{"formula": "HfTiPdCu", "sg": "P4mm", "xc": "DFT-PBEsol", "remark": "doubtful", "mean carrier speed at the Fermi energy [10⁵ m/s]": 3.766}
{"formula": "LaPd", "sg": "Pnma", "xc": "r2SCAN+SOC", "DOS near EF (about ±0.4 eV) [states/eV per atom]": 0.713}
{"formula": "monoclinic BiSbTe₃", "sg": "P2₁/m, no. 11", "case": "2D sheet, 1 layer", "xc": "rev-vdW-DF2", "IP [eV]": 5.39}
{"formula": "ScZrF6", "sg": "Fm-3m", "case": "Hf substituting for Zr, 1 in 4", "xc": "WC", "DOS near EF (about ±0.4 eV) [states/eV per atom]": 0.540}